We ran optB88-vdW//r2SCAN+rVV10 on the reaction Si-H* + PH2(tBu) → Si-PH2* + isobutane (PH2(tBu) = (tert-butyl)phosphine) on (110) face of silicon in which every outermost atom carries one hydrogen atom (lateral cell area: 1.25 nm²) (remark: r2SCAN+rVV10 missed its lab check on barriers; from a constrained structure, not a true saddle) and found that its ETS − EIS, with the adsorbed state as initial state (IS) is 3.42 eV and its apparent barrier (transition state vs. separated reactants) is 3.00 eV.
When the etch step (*O)2SiF2 + HF(g) + H2O(g) → (*O)SiF3 + *OH + H2O(g) (HF breaking the Si-O back bond, with H2O as the proton's relay; once the site has reacted with 1 HF) on amorphous SiO2 slab with an areal density of 4.1 OH per nm² (bonded neighbors of one Si in the initial state: F (1.57 Å), F (1.58 Å), O (1.59 Å), O (1.61 Å), lateral cell area 1.45 nm²) is calculated with ωB97M-V//r2SCAN+rVV10 (remark: r2SCAN+rVV10 missed its lab check on barriers; one patch of a glass that a learned potential made; one site of one small amorphous model; the surface is metastable, as it has a lower form), the forward activation barrier starting from the adsorbed reactant is 0.58 eV, the energy of the transition state relative to the isolated reactants is -0.74 eV, the reverse barrier from the adsorbed products is 0.36 eV and the overall barrier including desorption (largest rise from any state to a later one) is 0.72 eV.
We ran RPBE//r2SCAN+rVV10 on the reaction Si-H* + Hf(NMe2)4 → Si-Hf(NMe2)3* + HNMe2 (ligand exchange on a hydrogen-ended surface) on H:Si0.5Ge0.5(100)-2×1 (two H per dimer, one on each atom) (1.22 nm² slab cell) (remark: not checked against measurements; a lower path may exist; one random arrangement of the alloy) and found that its surface reaction barrier from the adsorbed reactant, E_act is 0.53 eV, its apparent activation energy (TS relative to the separated reactants) is 1.06 eV, its reverse barrier from the adsorbed products is -0.15 eV and its overall energy barrier including desorption (largest rise from any state to a later one) is 1.21 eV.
When the reaction O-H* + Hf(NMe2)4 → O-Hf(NMe2)3* + HNMe2 (Hf(NMe2)4 = tetrakis(dimethylamido)hafnium) on amorphous HfO2 with 6.7 OH per 100 Å² of surface (lateral cell area: 1.19 nm²) is calculated with rev-vdW-DF2//r2SCAN+rVV10 (remark: r2SCAN+rVV10 missed its lab check on barriers; a lower path may exist; includes a rearrangement of the surface; one patch of a glass that a learned potential made), the ETS − EIS, with the adsorbed state as initial state (IS) is 0.01 eV.